DFT results

When perovskite SrTiO3 with 1 Bi for Sr and 1 Na for Sr in 8 formula units (lowest arrangement found, stress-free, space group P1, pseudocubic axes a ≤ b ≤ c) is calculated with GGA-PBEsol (remark: not checked against measurements; functionals give different space groups; omits the quantum motion that keeps real SrTiO3 non-polar; includes local shifts around the defects), the site-averaged Ti polar displacement δ$_{a}$ is 0.063 Å, the site-averaged Ti polar displacement δ$_{b}$ is 0.061 Å and the average polar shift of Ti in the c direction is 0.116 Å.